DFT results

Crystal & Space group & System & Functional & Remark & Result \\
\hline
single carbon adatom on a bare GaN(10-10) surface & - & - & DFT (PBEsol) & not checked against measurements; the adatom is metastable, as it's lower once it enters or rearranges the surface & E$_{ads}$ (vs. isolated atom, negative = bound) -5.350 eV \\
diamond cubic silicon & - & interstitial aluminum, chemical potentials referenced to the elemental phases & rev-vdW-DF2 with HSE06 band edges & a lower state may be missing; not checked against measurements & formation energy for E$_{F}$ in the middle of the band gap 2.59 eV; defect charge state q (E$_{F}$ at midgap) 1 e \\
clean W(110) surface & - & tetrakis(dimethylamido)hafnium adsorbed on a full inhibitor layer of hexanethiol (bound by HexSH → C6H13S* + ½ H2; 6.1 per nm²), supercell area of 1.48 nm² & optB88-vdW//r²SCAN+rVV10 & not checked against measurements & E$_{ads}$ of the molecule (negative = bound) -0.57 eV \\
alpha-aluminum oxide & - & silver dopant on an aluminum site, lowest-energy configuration for each charge state & HSE06 hybrid DFT & the supercell may bias an open shell's anisotropy; not checked against measurements & biaxial strain coefficient of the formation energy ((001) plane, tensile strain positive) in charge state -1, Fermi energy at the valence-band maximum -407 meV/%; dE_f/dε for uniaxial stress ∥ [100] (ε > 0 in tension, q = -1, E$_{F}$ = E$_{VBM}$, min. over orientations) -172 meV/%; upper limit over orientations of the formation energy vs. tensile strain slope, uniaxial stress along [100], charge -1, Fermi energy at the valence band edge -117 meV/% \\
nickel disilicide (NiSi$_{2}$) & Fm-3m, No. 225 & freestanding 1.71 nm (110) film, 9 monolayers, 300 K, transport along [001] & r2SCAN meta-GGA & not checked against measurements & ballistic electrical conductance per unit transverse length 11.4 G₀/nm; ballistic Landauer conductance per cross-sectional area G/A 0.514 ×10¹⁵ S/m²; specific ballistic conductance (G/A) divided by its bulk value 0.984; fraction of bulk conductivity at the same constant scattering time 0.828 \\
CCHCHCHCCHCHC(ads) on Rh(111) & - & - & rev-vdW-DF2 & - & shortest C-Rh distance (adsorbate C, surface Rh) 1.96 angstrom; longest C–C bond in the adsorbed species 1.50 angstrom \\
a free-standing (101) film of 8 cation layers cut from polar orthorhombic (Pca21) ZrO2 & - & polar axis c, at +1.5% biaxial strain, bare & one-shot HSE06 on r²SCAN+rVV10 orbitals and geometries & not checked against measurements; includes the effect of the field from its faces' net charge; it may have no barrier to the lower form; only metastable & slab excess energy over the equally strained bulk, divided by the combined area of both faces 1.709 J m⁻²; energy relative to the unstrained bulk monoclinic (P21/c) phase 590.9 meV per cation \\
amorphous In-Zn mixed oxide with a molar In-to-Zn ratio of 1:5 & - & Zn atom (bonded to 4 O at 1.91 to 1.98 Å) (the higher in coupling of 2 such), pristine, quenched model 2 & r²SCAN with semicore states & such values missed their lab check; a learned potential made the glass & electric quadrupole interaction constant C_Q(⁶⁷Zn) 26.2 MHz \\